At the a collision-limit estimate on ωB97M-V//PBE0-D3(BJ) level, the gas-phase reaction BiMe2Ph → BiMe2 + Ph (remark: not checked against measurements) shows a log₁₀ of the upper-bound high-pressure-limit rate coefficient in s⁻¹ at 200 °C of -9.1, a log₁₀ of the upper-bound high-pressure-limit rate coefficient in s⁻¹ at 300 °C of -4.2 and a log₁₀ of the upper-bound high-pressure-limit rate coefficient in s⁻¹ at 400 °C of -0.8.